Simulation summary

formula, system, functional, remark, "q_Hf (IAO, ground state) [e]"
HfO2/SiO2 on Si0.5Ge0.5(001) strained to Si, Hf atom (bonded to 6 O at 1.95 to 2.48 Å; 0.8 Å into the amorphous SiO2 from the SiO2/HfO2 interface nearest the channel's lower face) in a stack, HSE06, one small model of the interface; the alloy is an ordered stand-in, 1.65
monoclinic HfO2(001) on amorphous SiO2, Hf atom (bonded to 6 O at 1.90 to 2.79 Å; 2.4 Å from the defect's centre; 0.9 Å into the monoclinic HfO2 from the interface) at an O vacancy (charge +2; 2.5 Å into the monoclinic HfO2 from the interface) in a stack, HSE06, one small model of the interface, 1.60